DFT results

| crystal | method | result |
|---|---|---|
| P-doped a-Ni<sub>0.50</sub>(Si,Ge)0.50/Si<sub>0.5</sub>Ge<sub>0.5</sub> interface (sample 3, dopant on Si site 3 in layer 1, coordination 3 Ni + 2 Ge + 1 Si) | HSE06 + spin-orbit coupling | segregation energy from the bulk -1.24 eV; shift of the electron barrier -0.124 eV |
| phosphorus replacing silicon at site 2 (surrounded by 1 Zr and 4 Si) in atomic plane 2 of sample 2 of an amorphous Zr<sub>0.50</sub>Si<sub>0.50</sub> contact on silicon | HSE06 + spin-orbit coupling | segregation energy from the bulk -0.695 eV; shift of the electron barrier -0.150 eV |
| arsenic interstitial at site 3 (3 Ti, 3 Ge and 1 Si neighbours) in an amorphous Ti<sub>0.62</sub>(Si,Ge)0.38 contact layer on Si<sub>0.5</sub>Ge<sub>0.5</sub> (sample 1) | r²SCAN (VASP, relaxed) | segregation energy from the bulk -1.23 eV; shift of the electron barrier 0.0142 eV; volume added by the dopant 7.16 Å³ |
| Si-site Ga at the junction of amorphous Ti<sub>0.50</sub>(Si,Ge)0.50 with Si<sub>0.5</sub>Ge<sub>0.5</sub> (wide sample no. 10, plane 1, site no. 1, local environment: 3 Ge, 1 Si) | r²SCAN (VASP, relaxed) | segregation energy from the bulk -0.397 eV; shift of the electron barrier 0.0981 eV; volume added by the dopant -0.273 Å³ |
| aluminum replacing silicon at site 1 (surrounded by 2 Ti and 4 Si) in atomic plane 2 of sample 9 of an amorphous Ti<sub>0.50</sub>Si<sub>0.50</sub> contact on silicon | PET-MAD (a learned potential, unrelaxed) | segregation energy from the bulk -0.548 eV |
| B impurity occupying Si site 13 in the amorphous Ti<sub>0.33</sub>Si<sub>0.67</sub> contact film on Si (sample 4, neighbouring atoms: 5 Ti and 4 Si) | PET-MAD (a learned potential, unrelaxed) | segregation energy from the bulk -0.994 eV |
| substitutional Se on Si site 1 of plane 2, with 4 Si nearest neighbors, in sample 14 of an amorphous Ti<sub>0.50</sub>Si<sub>0.50</sub> contact to Si | PET-MAD (a learned potential, unrelaxed) | segregation energy from the bulk -1.09 eV |
| arsenic replacing silicon at site 4 (surrounded by 3 Ti and 3 Si) in atomic plane 2 of sample 14 of an amorphous Ti<sub>0.50</sub>Si<sub>0.50</sub> contact on silicon | PET-MAD (a learned potential, unrelaxed) | segregation energy from the bulk 0.0446 eV |
| substitutional Ga on Si site 1 of plane 4, with 4 Si nearest neighbors, in sample 6 of an amorphous Ti<sub>0.50</sub>Si<sub>0.50</sub> contact to Si | r²SCAN (VASP, relaxed) | segregation energy from the bulk -0.377 eV; shift of the electron barrier 0.667 eV; volume added by the dopant 1.47 Å³ |
| tin replacing silicon at site 4 (surrounded by 1 Ti and 4 Si) in atomic plane 2 of sample 15 of an amorphous Ti<sub>0.50</sub>Si<sub>0.50</sub> contact on silicon | PET-MAD (a learned potential, unrelaxed) | segregation energy from the bulk -0.227 eV |
| Si<sub>0.5</sub>Ge<sub>0.5</sub> contacted by amorphous Ti<sub>0.50</sub>(Si,Ge)0.50 (sample 22) with Sb in place of Ge at site 3 of plane 4 (neighboring atoms: 2 Ge, 2 Si) | r²SCAN (VASP, relaxed) | segregation energy from the bulk -0.437 eV; shift of the electron barrier -0.626 eV; volume added by the dopant 7.24 Å³ |
| B_Ge substitutional defect with 3 Ti, 1 Ge and 2 Si nearest neighbors at site 3 in plane 1 of Si<sub>0.5</sub>Ge<sub>0.5</sub>/a-Ti<sub>0.62</sub>(Si,Ge)0.38 interface sample 3 | r²SCAN (VASP, relaxed) | segregation energy from the bulk 0.13 eV; shift of the electron barrier 0.0287 eV; volume added by the dopant -9.59 Å³ |
| wide sample 6 of the Si/amorphous Ti<sub>0.50</sub>Si<sub>0.50</sub> interface with Sb in place of Si at site 5 of layer 1 (surrounded by 1 Ti and 4 Si) | PET-MAD (a learned potential, unrelaxed) | segregation energy from the bulk -0.0848 eV |
| boron replacing silicon at site 3 (surrounded by 3 Co and 2 Si) in atomic plane 1 of sample 4 of an amorphous Co<sub>0.50</sub>Si<sub>0.50</sub> contact on silicon | HSE06 + spin-orbit coupling | segregation energy from the bulk -0.0356 eV; shift of the electron barrier 0.288 eV |
| sulfur interstitial at site 3 (2 Ti, 1 Ge and 2 Si neighbours) in an amorphous Ti<sub>0.50</sub>(Si,Ge)0.50 contact layer on Si<sub>0.5</sub>Ge<sub>0.5</sub> (sample 2) | PET-MAD (a learned potential, unrelaxed) | segregation energy from the bulk -0.615 eV |
| substitutional P on Ge site 5 in plane 1 of the Si<sub>0.5</sub>Ge<sub>0.5</sub>/amorphous Ti<sub>0.50</sub>(Si,Ge)0.50 interface (4 Ti and 2 Ge neighbors, wide sample 9) | r²SCAN (VASP, relaxed) | segregation energy from the bulk -1.48 eV; shift of the electron barrier -0.0594 eV; volume added by the dopant -1.30 Å³ |
| sample 3 of Si<sub>0.5</sub>Ge<sub>0.5</sub> contacted by amorphous Ti<sub>0.50</sub>(Si,Ge)0.50 with the Si atom at site 1 of plane 4 (adjacent to 1 Ge and 3 Si) replaced by Al | PET-MAD (a learned potential, unrelaxed) | segregation energy from the bulk 0.18 eV |
| substitutional P on Si site 1 of plane 4, with 4 Si nearest neighbors, in sample 1 of an amorphous Ti<sub>0.33</sub>Si<sub>0.67</sub> contact to Si | r²SCAN (VASP, unrelaxed, k points: 4) | segregation energy from the bulk -0.492 eV; shift of the electron barrier -0.797 eV |
| amorphous Ti<sub>0.50</sub>(Si,Ge)0.50 contact to Si<sub>0.5</sub>Ge<sub>0.5</sub> with In replacing Ge in the film (wide sample 3, site 17, neighbouring atoms 5 Ti, 1 Ge and 3 Si) | HSE06 + spin-orbit coupling | segregation energy from the bulk -0.043 eV; shift of the electron barrier 0.0165 eV |
| S for Si in the film (site 5, with 8 Ti and 1 Si as neighbours) at a contact of amorphous Ti0.50Si0.50 on Si, sample 3 | r²SCAN (our DFT code, on VASP's structure) | segregation energy from the bulk -2.97 eV; shift of the electron barrier 0.149 eV |
| substitutional In on Si site 1 of plane 3, with 4 Si nearest neighbors, in sample 3 of an amorphous Ti<sub>0.50</sub>Si<sub>0.50</sub> contact to Si | r²SCAN (VASP, relaxed) | segregation energy from the bulk -1.21 eV; shift of the electron barrier 0.313 eV; volume added by the dopant 9.13 Å³ |
| Se_Ge at the a-Ti<sub>0.50</sub>(Si,Ge)0.50/Si<sub>0.5</sub>Ge<sub>0.5</sub> interface (wide sample 2, plane 1, site 7, neighbors: 3 Ti, 1 Ge, 2 Si) | PET-MAD (a learned potential, unrelaxed) | segregation energy from the bulk -1.76 eV |
| C_i in the a-Ti<sub>0.33</sub>Si<sub>0.67</sub> layer of a contact to Si (site 2, coordination 1 Ti + 2 Si, sample 2) | r²SCAN (VASP, relaxed) | segregation energy from the bulk -1.01 eV; shift of the electron barrier -0.102 eV; volume added by the dopant -3.67 Å³ |
| indium replacing silicon at site 4 (surrounded by 2 Hf and 4 Si) in atomic plane 2 of sample 3 of an amorphous Hf<sub>0.50</sub>Si<sub>0.50</sub> contact on silicon | r²SCAN (VASP, relaxed, force limit: 0.01, spin orbit: False) | segregation energy from the bulk -1.65 eV; shift of the electron barrier 0.0896 eV; volume added by the dopant 4.60 Å³ |